Simulation summary

| Crystal | Space group | Functional | Result |
|---|---|---|---|
| RbBCl3 | Pnnm, #58 | r2SCAN+rVV10 | a-axis electron effective mass 0.71 m_e; me* along b 0.74 m_e; electron m* (∥ c) 0.87 m_e |
| NpNi2Si2 | I4/mmm, #139 | r2SCAN meta-GGA | enthalpy of formation -0.72 eV/atom |
| Tl2(SeO3)3 | P2_1/c, #14 | r2SCAN+rVV10 shifted to the HSE06 gap | RI at 589 nm (vibration direction 38° from a) 2.02; refractive index at 47° from [001] at a wavelength of 589 nm 2.11; n (E ∥ b, λ = 589 nm) 2.13 |
| Y6Ge2BiSe3 | C2/m, #12 | r2SCAN+rVV10 | PDOS(EF) of yttrium 4d orbitals per eV per atom of Y 0.30; PDOS(EF) of germanium 4s orbitals per eV per atom of Ge 0.001; PDOS(EF) of germanium 4p orbitals per eV per atom of Ge 0.076; PDOS(EF) of bismuth 6s orbitals per eV per atom of Bi 0.001; PDOS(EF) of bismuth 6p orbitals per eV per atom of Bi 0.083; PDOS(EF) of selenium 4p orbitals per eV per atom of Se 0.038 |
| Pd6PtAg5 | Immm, #71 | r2SCAN meta-GGA | DOS at the Fermi level 0.69 per eV per atom |
| Ca3Al2N4 | C2/m, #12 | HSE06 hybrid DFT | calculated direct band gap 2.47 eV; calculated SOC-corrected band gap 2.47 eV |
| lead(II) selenate | P2_1/c, #14 | r2SCAN meta-GGA | electron effective mass mn* (density of states) 1.1 m_e; Nc at 300 K 2.8e+19 cm⁻³; energy separation to the next conduction band 0.00 eV; effective mass (holes) 2.9 m_e; valence band DOS mass 5.8 m_e; NV (300 K) 3.5e+20 cm⁻³ |
| Ba2MgRh4Sn3 | P-4m2 | r2SCAN meta-GGA | ⟨V_Bader⟩(Ba) 25.3 Å^3; ⟨V_Bader⟩(Mg) 7.0 Å^3; ⟨V_Bader⟩(Rh) 25.6 Å^3; ⟨V_Bader⟩(Sn) 23.1 Å^3 |
| Sc2Pd2Ge3 | Cmcm, #63 | r2SCAN meta-GGA | ħω_p (intraband, unscreened) 2.56 eV; minimum unscreened plasma energy over polarizations 2.03 eV; lowest plasmon energy 15.77 eV; fraction of incident sunlight absorbed by an opaque specimen 47 %; luminous transmittance of a 10 nm thick film 23 %; width of the photon-energy range with hyperbolic dispersion 0.00 eV |
| Mg5Zn3 | I4/mmm | r2SCAN meta-GGA | width of the photon-energy range with hyperbolic dispersion 0.00 eV; average interband ε₂ between 800 and 2500 nm 59 |
| Bi2HgPuO8 | Cmmm, #65 | r2SCAN meta-GGA | D(EF) with spin-orbit interaction 0.12 per eV per atom |
| HfNiAu | I4mm, #107 | r2SCAN meta-GGA | volume-specific absorption cross-section σ_abs/V of a small sphere in H₂O (400–700 nm) 8.1 μm²/μm³; volume-specific absorption cross-section σ_abs/V of a small sphere in H₂O (700–1350 nm) 6.3 μm²/μm³ |